Computed values

When tetragonal GdC$_{2}$ is calculated with r²SCAN, the cell volume per atom is 14.5 Å³/atom.